Computed values

Nb2NiAl3 (R-3m) | r²SCAN | density of states within about 0.2 eV of the Fermi level: 0.567 states/eV per atom | shear modulus (Hill average): 119.7 GPa | Young's modulus (Hill average): 290.8 GPa | elastic constant C11: 325.7 GPa | elastic constant C12: 72.93 GPa | elastic constant C13: 99.74 GPa
ZrSnSe$_2$Te$_2$ (P2/m) | LDA | density of states within about 0.2 eV of the Fermi level: 0.370 states/eV per atom | shear modulus (Hill average): 13.96 GPa | Young's modulus (Hill average): 37.03 GPa | Poisson's ratio (Hill average): 0.327
bcc tin (Im$\bar{3}$m) | r²SCAN+SOC | density of states within about 0.2 eV of the Fermi level: 0.553 states/eV per atom | mean Fermi velocity: 15.32 10⁵ m/s
ZrCu$_2$Ga (P6$_3$/mmc) | r²SCAN-L | density of states within about 0.2 eV of the Fermi level: 0.456 states/eV per atom